Computed values

- Sr3Ge2Sb4 (space group Cc): r2SCANh computed smallest direct band-gap energy Eg,dir 0.94 eV, density ρ 5.00 g/cm3, formation energy ΔEcp relative to the most competing phases 34 meV atom⁻¹
- Sc2Zr7N10 (space group R-3m): DFT (r2SCAN) ΔEf -1.87 eV per atom